Calculated properties

MnRhZr2, (110) film, thickness ≈ 11 Å, Ni substituted for the outermost Mn by EV93 => N(E) within ~0.2 eV of E_F 0.558 states/eV per atom
orthorhombic Cu5Pd6V (Cmmm), (010)-oriented surface, 5.8 Å thick film by r2SCAN => N(E) within ~0.2 eV of E_F 0.520 states/eV per atom
orthorhombic Ir2Rh (Immm), (001)-oriented surface, 16.2 Å thick film by HSE06 => N(E) within ~0.2 eV of E_F 0.920 states/eV per atom
Ni3Sn-type InNi3, (10-10)-oriented surface, 9.1 Å thick film by BEEF-vdW => N(E) within ~0.2 eV of E_F 1.025 states/eV per atom, spin polarization near the Fermi level -46.25 %, max. atomic spin moment m_s 0.353 μ_B
rhombohedral CGaMo2 (R3m), (11-20)-oriented surface, 6.0 Å thick film by HSE12 => N(E) within ~0.2 eV of E_F 0.468 states/eV per atom
monoclinic Ag2AuBa4 (C2/m), (110)-oriented surface, 13.8 Å thick film by PBEsol => N(E) within ~0.2 eV of E_F 0.810 states/eV per atom
tetragonal Ga2TiZr2 (P4/mbm), (100)-oriented surface, 10.5 Å thick film by r2SCAN => N(E) within ~0.2 eV of E_F 0.610 states/eV per atom, spin polarization near the Fermi level 15.13 %, max. atomic spin moment m_s 1.276 μ_B
tetragonal MgPd4Pt4 (I4/mmm), (100)-oriented surface, 8.3 Å thick film by PBEsol => N(E) within ~0.2 eV of E_F 1.570 states/eV per atom
trigonal IrLiMnO6 (P312) by BEEF-vdW (remark: doubtful) => N(E) within ~0.2 eV of E_F 0.459 states/eV per atom, spin polarization near the Fermi level -73.16 %, max. atomic spin moment m_s 2.364 μ_B
hexagonal CuSe2 (copper diselenide) (P63/mmc) by LDA => N(E) within ~0.2 eV of E_F 0.502 states/eV per atom
trigonal CuIr4RuW2 (P3m1) by PBEsol => N(E) within ~0.2 eV of E_F 0.734 states/eV per atom, G_Hill 159.7 GPa, Young's modulus E in the Hill approximation 411.1 GPa, stiffness matrix element C11 577.3 GPa, stiffness matrix element C12 215.3 GPa, stiffness matrix element C13 188.0 GPa
trigonal AgCo3Cu2 (P3m1) by optPBE-vdW => N(E) within ~0.2 eV of E_F 0.728 states/eV per atom, spin polarization near the Fermi level -56.32 %, max. atomic spin moment m_s 1.677 μ_B